DFT results

Crystal & Space group & Method & γ_surf [J m-2] \\
\hline
monoclinic Ca7Pm5Tl2Sn2N4(010) slab & P2/m, #10 & r2SCAN+rVV10 & 1.19 \\